Compound; Space group; Functional; Remark; Energy of mixing from AlP and GaP in the F-43m structure [meV/atom]
ordered Al₀.₅Ga₀.₅P; P-4m2; DFT (LDA); doubtful: it includes the strain energy of another functional's geometry; 4.366